Computed values

- B6Mo2Ta [P6/mmm, No. 191], shear strain of +1.5% between the [11-20] and [1-100] directions: PBEsol density of electronic states g(E) within roughly 0.2 eV on either side of the Fermi level 0.483 states/eV per atom, shear stress 3.132 GPa
- NiSc [Pm-3m, No. 221]: WC (remark: doubtful: the k-mesh, or the interpolation on it, may be too coarse) density of electronic states g(E) within roughly 0.2 eV on either side of the Fermi level 0.657 states/eV per atom
- ZrIr3Si3Ge [Pm]: PBEsol density of electronic states g(E) within roughly 0.2 eV on either side of the Fermi level 0.316 states/eV per atom
- Li2MoO4Zr [P-6m2, No. 187], (0001) in-plane biaxial strain of +3%, no out-of-plane cell relaxation: PBEsol density of electronic states g(E) within roughly 0.2 eV on either side of the Fermi level 0.630 states/eV per atom, strain energy 17.00 meV atom⁻¹
- ZrWSi4 [C2/m], on the lattice of NbWSi4: WC density of electronic states g(E) within roughly 0.2 eV on either side of the Fermi level 0.320 states/eV per atom
- AgCu2Ni [F-43m, No. 216]: LDA (VWN) density of electronic states g(E) within roughly 0.2 eV on either side of the Fermi level 0.465 states/eV per atom, ⟨vF⟩ 5.738 10⁵ m/s
- Co3Pd [P4/mmm, No. 123]: vdW-DF-cx density of electronic states g(E) within roughly 0.2 eV on either side of the Fermi level 1.148 states/eV per atom, ⟨vF⟩ 3.078 10⁵ m/s, spin polarisation in the vicinity of the Fermi level -71.74 %, largest on-site spin moment 1.698 μB
- Al2CoRh [P4/mmm, No. 123], uniaxial strain ∥ [100]: -0.75%: LDA density of electronic states g(E) within roughly 0.2 eV on either side of the Fermi level 0.385 states/eV per atom, ⟨vF⟩ 3.689 10⁵ m/s
- SSe3Zn4 [Pm-3m, No. 221]: LAK density of electronic states g(E) within roughly 0.2 eV on either side of the Fermi level 0.082 states/eV per atom
- CuHgI4 [P-4m2, No. 115]: LDA density of electronic states g(E) within roughly 0.2 eV on either side of the Fermi level 0.734 states/eV per atom
- AlCoCuTi [P4mm, No. 99], uniaxial strain ∥ [100]: -0.5%: PBEsol density of electronic states g(E) within roughly 0.2 eV on either side of the Fermi level 0.699 states/eV per atom, ⟨vF⟩ 3.027 10⁵ m/s, strain energy 0.170 meV atom⁻¹, uniaxial stress (tension positive) -0.810 GPa
- Mo3Fe3SnGe [Pm]: r2SCAN density of electronic states g(E) within roughly 0.2 eV on either side of the Fermi level 0.554 states/eV per atom, spin polarisation in the vicinity of the Fermi level 1.19 %, largest on-site spin moment 2.669 μB